Simulation summary

Calculations on a freestanding sheet of MoReS$_{4}$ (Pm, No. 6) (1 monolayer) with r²SCAN+D3(BJ) yield a directionally averaged hole effective mass (harmonic mean) of 1.028 m_e. With r²SCAN+D3(BJ)-ATM, we obtain for Sr2ZrSnO6 (P21/c) (remark: doubtful) a directionally averaged hole effective mass (harmonic mean) of 2.439 m_e. With mBJ, we obtain for Cu$_{2}$CdGeSe$_{2}$S$_{2}$ (Fmm2, No. 42) a directionally averaged hole effective mass (harmonic mean) of 0.547 m_e and a median ħω of optical transitions of 4.746 eV. Calculations on Mg$_{3}$BeCd$_{2}$Se$_{6}$ (P1, No. 1) with mTASK yield a directionally averaged hole effective mass (harmonic mean) of 0.592 m_e. Calculations on a sheet of BiTeCl (P63mc) (3 layers) with r²SCAN+D3(BJ) yield a directionally averaged hole effective mass (harmonic mean) of 1.546 m_e. With r2SCAN meta-GGA, we obtain for Li$_{2}$TaO$_{3}$ (C2/m, No. 12) a directionally averaged hole effective mass (harmonic mean) of 1.659 m_e. Calculations on VMnAl$_{2}$ (F$\bar{4}$3m, No. 216) with GGA-PBEsol (remark: doubtful: the gap is so narrow that the bands may be inverted) yield a directionally averaged hole effective mass (harmonic mean) of 0.544 m_e. Calculations on Rb$_{3}$NbSeSTe$_{2}$ (Cm, No. 8) with MS1 yield a directionally averaged hole effective mass (harmonic mean) of 1.095 m_e and an energy of mixing ΔE$_{mix}$ (reference states: Rb$_{3}$NbSe$_{2}$Te$_{2}$ and Rb$_{3}$NbS$_{2}$Te$_{2}$, both in space group Fmm2) of -0.843 meV atom⁻¹. Calculations on PdSnS (P2$_{1}$3, No. 198) with SCAN+rVV10 (remark: doubtful: the gap is so narrow that the bands may be inverted) yield a directionally averaged hole effective mass (harmonic mean) of 0.395 m_e. With r²SCAN+D3(BJ), we obtain for K$_{3}$Cl$_{2}$I (P$\bar{3}$m1, No. 164) a directionally averaged hole effective mass (harmonic mean) of 1.280 m_e. Calculations on ordered Si$_{0.5}$Ge$_{0.5}$C (Pmn2$_{1}$, No. 31) with N12 yield a directionally averaged hole effective mass (harmonic mean) of 0.630 m_e, a modulus of rigidity (Hill average) of 141.4 GPa, a Hill-averaged Young's modulus of 342.3 GPa, an energy of mixing ΔE$_{mix}$ (reference states: SiC and GeC, both in space group P42/mnm) of 19.94 meV atom⁻¹, a ν$_{VRH}$ of 0.210 and an empirically estimated Vickers hardness of 21.35 GPa. With r2SCAN meta-GGA, we obtain for Ba2SrCaSe4 (P2/m) a directionally averaged hole effective mass (harmonic mean) of 0.533 m_e. Calculations on ZnSiP2 (C2) with r²SCAN-L yield a directionally averaged hole effective mass (harmonic mean) of 0.307 m_e. When ZnSiP2 (I-42d) is measured, the hole mass is 0.4 m_e (300 K, Hall effect). With rVV10, we obtain for a sheet of ZrTeHI (R3m) (2 layers) a directionally averaged hole effective mass (harmonic mean) of 0.808 m_e. Calculations on MgMnBr$_{6}$ (P$\bar{1}$, No. 2) with GGA-PBEsol (remark: doubtful: it relaxed to a cell whose proportions differ from the given one's by over 8%) yield a directionally averaged hole effective mass (harmonic mean) of 0.622 m_e and a max. atomic spin moment m$_{s}$ of 2.840 μB. Calculations on TaGaOBr2Cl2 (P1) with r²SCAN+rVV10 yield a directionally averaged hole effective mass (harmonic mean) of 0.726 m_e. Calculations on a freestanding sheet of W$_{2}$MoS$_{4}$Te$_{2}$ (Cm, No. 8) (2-layer slab) with rev-vdW-DF2 yield a directionally averaged hole effective mass (harmonic mean) of 2.118 m_e. Calculations on CsLiTeBr$_{2}$Cl$_{4}$ (C2, No. 5) with BLYP+D3(BJ) (remark: doubtful) yield a directionally averaged hole effective mass (harmonic mean) of 5.672 m_e. With r²SCAN+D4, we obtain for Bi$_{5}$SbTe$_{9}$ (Cm, No. 8) a directionally averaged hole effective mass (harmonic mean) of 0.187 m_e. Calculations on Al5GaSi6P6 (Cm) with GGA-PBEsol yield a directionally averaged hole effective mass (harmonic mean) of 0.307 m_e, a modulus of rigidity (Hill average) of 50.04 GPa, a Hill-averaged Young's modulus of 126.0 GPa, a highest zone-center phonon frequency of the computed cell of 494.6 cm^-1, an energy of mixing ΔE$_{mix}$ (reference states: AlSiP and GaSiP, both in space group R3m) of -2.128 meV atom⁻¹ and a ν$_{VRH}$ of 0.259. With vdW-DF3-opt2, we obtain for Ca$_{3}$V$_{2}$O$_{8}$ (calcium orthovanadate) (C2/m, No. 12) (remark: doubtful) a directionally averaged hole effective mass (harmonic mean) of 2.273 m_e. With r²SCAN+rVV10, we obtain for ScInSi$_{2}$O$_{7}$ (C2, No. 5) a directionally averaged hole effective mass (harmonic mean) of 2.384 m_e. Calculations on CoPTe (P2$_{1}$3, No. 198) with r²SCAN+rVV10 yield a directionally averaged hole effective mass (harmonic mean) of 0.334 m_e. With SCAN+rVV10, we obtain for PtTeCl$_{2}$ (P$\bar{1}$, No. 2) (remark: doubtful) a directionally averaged hole effective mass (harmonic mean) of 1.242 m_e.